CuSe$_2$/H-terminated diamond(110) by r2SCAN with HSE06 band edges (remark: this method failed its lab check) → electron barrier 4.93 eV, hole barrier 0.37 eV
PtSe$_2$(0001)/Cu$_2$CdGeTe$_4$(001) interface by r2SCAN+rVV10 with HSE06 band edges (remark: this method failed a lab check: a barrier's change between two metals on one substrate) → electron barrier 0.41 eV, hole barrier 0.12 eV